Computed values

| compound | symmetry | system | method | remark | result |
|---|---|---|---|---|---|
| ordered Mg0.25Cd0.75S0.5Se0.5 | R3m | - | hybrid DFT (HSE06) | - | computed smallest direct gap 1.296 eV |
| CdI2-type platinum dioxide | - | - | DFT-LDA | - | volume 10.8 Å³ per atom |
| LiBeP | F-43m | - | PET-OMAD-S (machine-learned potential) | - | bulk modulus 86 GPa |
| silver zinc tin sulfide | I-42m | +0.5% biaxial strain in the (110) plane | PET-OMAD-S (machine-learned potential) | without LO-TO splitting | highest zone-center phonon 327 cm⁻¹ |
| ordered Hf0.5Ti0.5SnC2 | P3m1 | - | DFT (r2SCAN) | - | density 6.925 g/cm³; mean distance to the nearest neighbour 2.123 Å; lattice constant a 3.521 Å; lattice constant c 11.43 Å; mean distance from the Sn site to its 4 nearest neighbours 2.182 Å |
| ReTe2 | P63/mmc | - | DFT-LDA | without LO-TO splitting | highest zone-center phonon 218 cm⁻¹ |
| ordered AgGa0.5Al0.5S2 | I-4 | - | hybrid DFT (HSE06) | - | computed band gap 2.71 eV |
| ordered Mg0.5Cd0.5S | P4/mmm | on the lattice of MgCdSe2 | DFT (PBEsol) | - | lowest optical phonon at the zone centre (negative if imaginary) 63.23 cm⁻¹ |
| GaAl2As3 | P31m | - | DFT (PBEsol) | - | bulk modulus 71 GPa |
| ordered InBr0.25Cl0.75 | Cm | - | SevenNet-l3i5 (machine-learned potential) | - | highest zone-centre vibration of the computed cell 115.8 cm⁻¹; energy of mixing from InCl and InBr in the Cmcm structure 1.912 meV/atom |
| Cd4SnSe5 | Imm2 | - | BEEF-vdW | - | electron effective mass 0.63 electron masses |
| CaPdAg4 | F-43m | - | vdW-DF2 | - | formation energy -0.27 eV per atom |
| CsTiO6Cl | P312 | - | DFT (PBEsol) | - | lowest optical phonon at the zone centre (negative if imaginary) 17.22 cm⁻¹; mean electronic relative permittivity 3.996; long-wavelength refractive index (mean over directions) 1.999 |
| Hf2Ir | I4/mcm | - | PET-MAD-S 1.6 (machine-learned potential) | without LO-TO splitting | highest zone-center phonon 189 cm⁻¹ |
| zinc metasilicate | R3c | - | hybrid DFT (HSE06) | - | computed smallest direct gap 5.790 eV; hole mass (harmonic mean over directions) 2.073 m_e |
| In2SeBr2Cl2 | Fmmm | - | DFT (r2SCAN) | doubtful | electron effective mass 0.70 electron masses |